Calculated properties

Formula & Symmetry & Case & Functional & Remark & Result \\
\hline
Ni₃Al & Pm-3m & Nᵢ diffusion & r2SCAN + harmonic transition-state theory & not checked against measurements; run without spin, though r2SCAN would give the crystal moments & log10 of the diffusivity in m²/s (100 °C) -36.4; log10 of the diffusivity in m²/s (400 °C) -22.5; log10 of the diffusivity in m²/s (800 °C) -16.0; activation energy of diffusion (Arrhenius slope at 400 °C) 2.32 eV; log10 of the diffusion prefactor D0 in m²/s (400 °C) -5.1 \\
SiH₃CH₃_ad → CH₃_ad + SiH₃_ad on Cl-precovered NiSi₂(111) (Si-term., 9.5 Cl_ad/nm²) & - & surface cell area 1.15 nm² & optB88-vdW//rev-vdW-DF2 & the same calculation in rev-vdW-DF2 missed its lab check on clean surfaces' barriers; the surface itself rearranges; the layer rearranges into a higher form than its reference, and a lower one may exist; the barrier may be too high, as the path starts above the reactants' lowest state & reverse activation barrier from the separately adsorbed products 1.96 eV \\
CoAl & Pm-3m & antisite disorder, long-range order parameter 0.75, where 1 is ordered and 0 random, begun with parallel moments & DFT-PBEsol & from only two cells & root-mean-square displacement of the atoms from their lattice sites 0.10 Å; largest principal strain against the perfect crystal at equal volume (in any cell, uncertain by up to 2 points) 0.4 % \\
shorted metal-ferroelectric-metal structure of Pca2_1 HfO₂(001) with Ti-terminated TiN(111) as top and bottom electrodes & - & 8 cation planes thick, rock-salt TiN strained to fit the film, abrupt single-domain model, polarization counted from cubic fluorite, with 1 O added for each outermost cation at its top interface, polarized toward the top interface, at the interface that the polarization points away from & r2SCAN+rVV10 & not checked against measurements & areal density of contacts from the film's O to the electrode's Ti 22.9 per nm²; shortest length of contacts from the film's O to the electrode's Ti 2.07 Å; mean length of contacts from the film's O to the electrode's Ti 2.16 Å; areal density of contacts from the film's Hf to the electrode's Ti 28.0 per nm²; shortest length of contacts from the film's Hf to the electrode's Ti 2.92 Å; mean length of contacts from the film's Hf to the electrode's Ti 3.45 Å \\
amorphous oxide with a metal composition of In:Ga:Zn = 5:1:3 & - & O atom (bonded to 2 In and 1 Ga; 3.51 Å from the defect) at interstitial H (charge +1; as a hydroxyl; nearest metals In at 2.5 Å, Ga at 2.5 Å, Zn at 2.9 Å, In at 2.9 Å and In at 3.1 Å) & LAK on r2SCAN geometries & such values missed their lab check; a learned potential made the glass; includes a lasting rearrangement of the glass & quadrupole coupling C_Q of ¹⁷O 4.71 MHz \\
freestanding ZrO₂ membrane with (010) faces and 6 cation layers, derived from the polar oIII polymorph (Pca2_1) & - & c as the polar axis, adsorbate-free 2×1 supercell of area 54 Å² containing 2 Gd_Zr and 1 V_O, dopants in the second cation layer from the surface & r2SCAN+rVV10 & not checked against measurements; the doped film is only metastable; the k-mesh can miss a band edge; 4f levels left out & ionisation energy (face near the dopants) 7.97 eV; ionisation energy (far face) 7.68 eV; electron affinity (face near the dopants) 4.28 eV; electron affinity (far face) 3.99 eV; computed band gap (counting any surface states) 3.69 eV \\
Mn on the Al site at the coincidence interface between RuAl(110) and Ta-terminated TaN(0001) in the WC structure & - & 1.51 nm² of interface per solute atom, surface cell ratio 6:10, relative rotation 24.7°, residual TaN strain 1.6% / -0.5% & DFT-r2SCAN & this method missed its lab check; an idealized interface, with no sites tried inside the TaN; the host has moments that may be an artifact; the conductor would break within itself first & Rice-Wang change in the work of separation per solute atom (negative if embrittling) (solute on the RuAl fracture surface) -0.01 eV; change in the work of separation per area (solute on the RuAl fracture surface) 0.00 J/m² \\
Rh & Fm-3m & atomic nitrogen adsorbed on the (111) surface, non-reconstructed (332) vicinal, 12.3 Å terraces between close-packed type-B steps with triangular microfacets, N binding to 1 Rh on the step edge, 1 in the terrace and 2 at the step bottom, N–N spacing 8.0 Å along the step & DFT-PBEsol & not checked against measurements & energy relative to its best terrace site 0.21 eV \\